Calculations on Mn2SiC (space group R-3m) with DFT-r2SCAN yield a magnetic moment per atom of 0.00 μB/atom.